Calculated properties

| formula | space group | method | TiCo3Al2–ZrCo3Al2 mixing energy (P4/mmm endmembers as reference) [meV atom⁻¹] | Poisson's ratio from the Hill-averaged bulk and shear moduli | longitudinal acoustic velocity (polycrystalline average) [km s⁻¹] | transverse wave speed c_T in a polycrystalline solid [km s⁻¹] | Θ_D (elastic) [K] |
|---|---|---|---|---|---|---|---|
| Al4Co6TiZr | No. 139 | DFT-PBEsol | 21.33 | 0.314 | 6.512 | 3.389 | 489.1 |